First-principles data

| Compound | Case | Theory | Remark | Result |
|---|---|---|---|---|
| NiSi(010) without adsorbates, in the Pnma convention that takes b as the shortest axis | bis(ethylcyclopentadienyl)ruthenium adsorbed on a full inhibitor layer of butanethiol (bound by BuSH → C4H9S* + H*; 4.4 per nm²), less one molecule per cell,, 1.13 nm² surface unit cell | r2SCAN+rVV10 | a better pose may have been missed; the reference layer relaxed to a lower form; the slab has a lower form | shortest C–H distance between the molecule and an inhibitor (C in the molecule, H in the inhibitor) 2.72 angstrom; height of the precursor Ru atom above the topmost heavy atom of the undisturbed layer 3.0 angstrom; net molecular charge in the adsorbed state (Bader partitioning) 0.01 e |
| clean (110) surface of tungsten | (cyclopentadienyl)tris(dimethylamido)hafnium adsorbed on a full inhibitor layer of aniline (bound by aniline → C6H6N* + ½ H2; 2.7 per nm²), less one molecule per cell,, 1.48 nm² surface unit cell | r2SCAN+rVV10 | its electronic state is in doubt | shortest C–H distance between the molecule and an inhibitor (C in the molecule, H in the inhibitor) 2.27 angstrom; height of the precursor Hf atom above the topmost heavy atom of the undisturbed layer 3.3 angstrom; net molecular charge in the adsorbed state (Bader partitioning) -0.05 e |